cubic C (Fd-3m, #227), (N_C + V_C) complex, M_tot = 0 μ_B at q = +1, M_tot = 1 μ_B at q = 0 / DFT (r2SCAN) (remark: may be a broken-symmetry spin state) / mass-weighted displacement ΔQ between the charge states (+1/0) 0.36 amu^½ Å / largest displacement of an atom between the charge states (+1/0) 0.04 Å
hydroxylated monoclinic HfO2(001), with 7.6 bridging OH per nm², band of the O-H stretch of weakly hydrogen-bonded OH bonded to two Hf (the lower in wavenumber of 2 such; one mode per cell) at the reacting site after the step O-H* + (O)2HfCl2* → (O)3HfCl* + HCl (earlier: HfCl4 binds at O-H and loses Cl as HCl, then the grafted group loses Cl as HCl to another O-H; one surface proton had also moved), 1.1 nm² cell / rev-vdW-DF2 (remark: such values missed their lab check in r2SCAN+rVV10; the product may have lower forms) / harmonic wavenumber 3526 cm-1
reaction Al(EtCp)Cl* → AlCl* + (EtCp)* on Al/Ru-terminated RuAl(110) / harmonic transition-state theory on RPBE//rev-vdW-DF2 (remark: an adsorbate's ring lies on the surface, and has nearly left its metal) / log10 of the forward rate constant in s⁻¹ (200 °C) 11.9 / log10 of the forward rate constant in s⁻¹ (300 °C) 12.1 / log10 of the forward rate constant in s⁻¹ (400 °C) 12.2
sublimation Ag3(C10H10F7N2)3(s) → Ag3(C10H10F7N2)3(g) (C10H10F7N2 has SMILES CC(C)(C)c1cc(C(F)(F)C(F)(F)C(F)(F)F)n[n-]1), ordered model of a disordered molecular solid, P21/c symmetry, primitive-cell Z = 4 / rev-vdW-DF2 (remark: this method missed its lab check on differences between like compounds; this functional's sublimation energies depend on the pseudopotentials) / static sublimation energy (no vibrations) 192.5 kJ/mol / sublimation enthalpy at 298 K (estimated as the static energy minus 2RT) 187.5 kJ/mol / energy to separate the crystal into unrelaxed molecules 199.3 kJ/mol / energy change of a free molecule on relaxing from its shape in the crystal -6.8 kJ/mol